DFT results

dhcp La [P6_3/mmc, no. 194] by RPBE + Boltzmann transport with electron-phonon scattering (remark: the structure isn't fully relaxed; the lattice has imaginary phonons at 295 K in one or more functionals; the mean free path is too short for Boltzmann transport to be reliable) => electron-phonon resistivity at 295 K along [100] 137 micro-ohm cm, ρ_ph along the c axis at 295 K 88.3 micro-ohm cm, electron-phonon resistivity ρ_e-ph at 295 K (inverse of the orientationally averaged conductivity) 115 micro-ohm cm, electron mean free path λ at 295 K, from the ρλ product and the phonon-limited resistivity 1.10 nm
L12 ScIr3 [Pm-3m] by RPBE + Boltzmann transport (remark: the same calculation in r2SCAN missed its lab check; the mean free path is too short for Boltzmann transport to be reliable) => electron-phonon resistivity ρ_e-ph at T = 295 K 23.0 micro-ohm cm, electron-phonon resistivity ρ_e-ph at T = 373 K 28.8 micro-ohm cm, electron-phonon resistivity ρ_e-ph at T = 673 K 48.9 micro-ohm cm
GaTi2N MAX phase by r2SCAN + Boltzmann transport with electron-phonon scattering (remark: this method missed its lab check) => electron-phonon resistivity at 295 K along [100] 20.7 micro-ohm cm, ρ_ph along the c axis at 295 K 23.8 micro-ohm cm, electron-phonon resistivity ρ_e-ph at 295 K (inverse of the orientationally averaged conductivity) 21.7 micro-ohm cm, electron mean free path λ at 295 K, from the ρλ product and the phonon-limited resistivity 7.10 nm
Heusler InNi2Sc by RPBE + Boltzmann transport with electron-phonon scattering (remark: the same calculation in r2SCAN missed its lab check) => electron-phonon resistivity ρ_e-ph at T = 295 K 15.1 micro-ohm cm, electron mean free path λ at 295 K, from the ρλ product and the phonon-limited resistivity 6.27 nm
Co2ScSi2 [I4/mmm, no. 139] by RPBE + Boltzmann transport (remark: the same calculation in r2SCAN missed its lab check) => electron-phonon resistivity at 295 K along [100] 24.1 micro-ohm cm, ρ_ph along the c axis at 295 K 11.3 micro-ohm cm, direction-averaged phonon-limited resistivity at 295 K 17.5 micro-ohm cm
Cu by r2SCAN + Boltzmann transport with electron-phonon scattering => electron-phonon resistivity ρ_e-ph at T = 295 K 1.66 micro-ohm cm, electron mean free path λ at 295 K, from the ρλ product and the phonon-limited resistivity 39.5 nm
Mo2NiB2 [Immm], axes a < b < c by r2SCAN + Boltzmann transport with electron-phonon scattering (remark: this method missed its lab check) => electron-phonon resistivity at 295 K along [100] 25.0 micro-ohm cm, ρ_ph along the b axis at 295 K 21.4 micro-ohm cm, ρ_ph along the c axis at 295 K 25.0 micro-ohm cm, electron-phonon resistivity ρ_e-ph at 295 K (inverse of the orientationally averaged conductivity) 23.7 micro-ohm cm, electron mean free path λ at 295 K, from the ρλ product and the phonon-limited resistivity 7.16 nm
AuCu3-type Pt3Y by RPBE + Boltzmann transport with electron-phonon scattering (remark: the same calculation in r2SCAN missed its lab check) => electron-phonon resistivity ρ_e-ph at T = 295 K 16.0 micro-ohm cm, electron mean free path λ at 295 K, from the ρλ product and the phonon-limited resistivity 6.93 nm
Be2Ta3 [P4/mbm, no. 127] by r2SCAN + spin-orbit coupling + Boltzmann transport (remark: the same calculation in r2SCAN missed its lab check; the phonons aren't converged; the mean free path is too short for Boltzmann transport to be reliable) => electron-phonon resistivity at 295 K along [100] 43.7 micro-ohm cm, ρ_ph along the c axis at 295 K 23.1 micro-ohm cm, direction-averaged phonon-limited resistivity at 295 K 33.7 micro-ohm cm
C40 NbSi2 by r2SCAN + spin-orbit coupling + Boltzmann transport (remark: the same calculation in r2SCAN missed its lab check) => electron-phonon resistivity at 295 K along [100] 40.0 micro-ohm cm, ρ_ph along the c axis at 295 K 21.3 micro-ohm cm, direction-averaged phonon-limited resistivity at 295 K 31.0 micro-ohm cm
InCu4Ca [F-43m, no. 216] by RPBE + Boltzmann transport (remark: the same calculation in r2SCAN missed its lab check) => electron-phonon resistivity ρ_e-ph at T = 295 K 15.2 micro-ohm cm, electron-phonon resistivity ρ_e-ph at T = 373 K 19.1 micro-ohm cm, electron-phonon resistivity ρ_e-ph at T = 673 K 34.7 micro-ohm cm
ε-CoSi by PBEsol + Boltzmann transport (remark: the same calculation in r2SCAN missed its lab check) => electron-phonon resistivity ρ_e-ph at T = 295 K 65.4 micro-ohm cm, electron-phonon resistivity ρ_e-ph at T = 373 K 72.8 micro-ohm cm, electron-phonon resistivity ρ_e-ph at T = 673 K 94.4 micro-ohm cm